DFT results

## LaPtSi2 (space group C2/c)
r2SCAN meta-GGA results
mean density of states in a window of roughly ±0.4 eV centred on E_F: 0.344 states/eV per atom

## LaPd4ZnAl2 (space group R-3m)
OFR2 results
mean density of states in a window of roughly ±0.4 eV centred on E_F: 0.454 states/eV per atom

## ZrPtIn5 (space group P4/mmm), Pb_In (11-fold site), on 1 of 20 sublattice sites
r²SCAN+SOC results
mean density of states in a window of roughly ±0.4 eV centred on E_F: 0.432 states/eV per atom

## TiWCoPt (space group Pmmm)
optPBE-vdW results
mean density of states in a window of roughly ±0.4 eV centred on E_F: 0.935 states/eV per atom